Computed values

interstitial H in amorphous In-Ga-Zn oxide (In:Ga:Zn = 1:3:6), 154-atom sample no. 7 by HSE06 (relaxed in HSE06) + transition-state theory with r2SCAN prefactors (remark: a learned potential made the glass; the activation energy is too high, to judge by measurements) → log10 D (cm²/s) at 100 °C, EF at the CBM, with trapping in charge state -1 -15.7, log10 D (cm²/s) at 200 °C, EF at the CBM, with trapping in charge state -1 -12.6, log10 D (cm²/s) at 300 °C, EF at the CBM, with trapping in charge state -1 -10.6, log10 D (cm²/s) at 400 °C, EF at the CBM, with trapping in charge state -1 -9.3